DFT results

Within r²SCAN+D3(BJ), W2MoS2Se2Te2 (P3m1) (-1.5% biaxial strain in the (0001) plane) is found to have a strong optical absorption onset E_onset at 10 μm⁻¹ of 1.688 eV, a reflectance at 589 nm of 37.69 %, a real refractive index (589 nm) of 3.915, an optical extinction coefficient at a wavelength of 589 nm of 0.986, a real refractive index (193 nm) of 1.818 and an optical extinction coefficient at a wavelength of 193 nm of 2.191.